cubic GaMn₃N [Pm3̄m]
functional: r2SCAN
magnetization allowing for noncollinear spins: 0.00 T
energy of the FM state above the lowest magnetic order (collinear or noncollinear): 181 meV per magnetic atom